{"compound": "Si(001)-2×1 with adsorbed H on all spectator sites", "system": "band of the antisymmetric deformation of GeH3 bonded to Ge (2 modes per cell) at the reacting site after the step GeH4(g) → GeH3* + H* (at the two atoms of one dimer (bare Si and bare Ge)), cell area 2.4 nm²", "method": "rev-vdW-DF2", "remark": "the product may have lower forms", "intensity-weighted ⟨ν̃_harm⟩ [1/cm]": 847}
{"compound": "atomic O adsorbed on a free sheet of graphene", "system": "coverage 0.77 per nm²", "method": "r²SCAN+rVV10", "remark": "not checked against measurements", "adsorption energy, negative when adsorption is favourable [eV]": -1.77, "energy of adsorption from half an isolated O2 molecule [eV]": 1.06}
{"compound": "β-Si3N4(0001) with 6.0 NH2 and 6.0 NH per nm²", "system": "reaction N-MoCl4* + NH3 → N-MoCl3(NH2)* + HCl (co-reactant's ligand exchange; following N-H* + MoCl5 → N-MoCl4* + HCl; the grafted Mo is bonded to one N of the surface; one surface proton has also moved), 1.50 nm² cell", "method": "ωB97M-V//r²SCAN+rVV10", "remark": "r2SCAN+rVV10 missed its lab check on barriers; other bonds change too", "reverse activation barrier measured from the adsorbed final state [eV]": 0.35, "overall energy barrier including desorption (largest rise from any state to a later one) [eV]": 1.59}
{"compound": "bare anatase TiO2(101)", "system": "ordered monolayer of the thiol C12H10S (R-SH → RS* + H*, R = biphenyl-4-yl, H* on a surface anion), 2.58 molecules per nm², 1 per cell", "method": "BEEF-vdW on rev-vdW-DF2 geometries", "remark": "this kind of calculation missed its lab check; such changes were mostly too negative", "WF shift vs. uncoated substrate (flat-band vacuum-level step) [eV]": -0.36}
{"compound": "α-cristobalite SiO2 (101) with silanol number αOH = 4.9 nm⁻² (single silanols)", "system": "C atom (in C8H8O2Ru; bonded to H, 2 C and Ru; one of 4 alike) of the adsorbed product of the step Ru(chd)(CO)3 → Ru(chd)(CO)2* + CO (chd = 1,3-cyclohexadiene), areal coverage of 0.61 per square nanometer", "method": "PBEsol ΔSCF on r²SCAN+rVV10 geometries", "remark": "not checked against measurements; the product may have lower forms", "core-level C 1s binding-energy shift (relative to C bonded to H, 2 C and Ru in gaseous Ru(chd)(CO)3, 1.43, 1.51 and 2.22 Å from its heavy neighbours) [eV]": -0.34}
{"compound": "single Cu adatom at an A-type step on Cu(111) with 50% Ge in the edge row, at every other site", "method": "DFT (PBEsol)", "remark": "the added element's arrangement is assumed", "adatom energy at the step bottom relative to the terrace [eV]": -0.684}
{"compound": "gas-phase dissociative electron attachment e⁻ + RhCp(NMe3) → Rh(NMe3)⁻ + Cp", "method": "PBE0-D3(BJ)//ωB97X-D3(BJ)", "remark": "not checked against measurements", "thermodynamic threshold energy at 0 K [eV]": 3.18}
{"compound": "gas-phase dissociation SiF2(OtBu)⁺ → SiF(OtBu)⁺ + F", "method": "ωB97M-V//ωB97X-D3(BJ)", "remark": "not checked against measurements", "fragmentation energy at 0 K [eV]": 6.13}
{"compound": "the reaction Ru(EtCp)(dmpd)* → Ru(cyclo[C(CHCH3)CHCHCHCH])(dmpd)* + H* on Ru(0001) precovered with 10.1 H per nm²", "system": "1.59 nm² cell, dmpd: 2,4-dimethylpentadienyl", "method": "r²SCAN+rVV10//rev-vdW-DF2", "remark": "the same calculation in rev-vdW-DF2 missed its lab check on clean surfaces' barriers; the search may have missed a lower arrangement of the layer", "barrier height from the adsorbed reactant to the transition state [eV]": 0.45, "ETS(covered) − ETS(clean), both relative to the gas phase [eV]": 0.40}
{"compound": "isolated Li⁰–Hf⁰ atom pair", "system": "lowest electronic state identified", "method": "scalar-relativistic r²SCAN", "energy of the next electron configuration found above the lowest at 2 Å separation [eV]": 0.11, "energy of the next electron configuration found above the lowest at 2.2 Å separation [eV]": 0.13, "energy of the next electron configuration found above the lowest at 2.4 Å separation [eV]": 0.12}
{"compound": "amorphous In-Zn oxide (In:Zn = 5:1)", "system": "Zn atom (bonded to 4 O; 3.55 Å from the defect) at an O vacancy holding one H (charge +1; as H on metal; the missing O was bonded to 4 In and 1 Zn; nearest metals Zn at 1.9 Å, In at 2.4 Å, In at 2.6 Å, In at 2.8 Å and In at 2.8 Å)", "method": "LAK on r²SCAN geometries", "remark": "such values missed their lab check; a learned potential made the glass", "⁶⁷Zn quadrupole coupling C_Q (eQV_zz/h) [MHz]": 18.1}
{"compound": "gaseous InF3(OMe2)", "system": "name: (dimethyl ether)trifluoroindium", "method": "ωB97X-D3(BJ)", "ZPE [eV]": 2.388}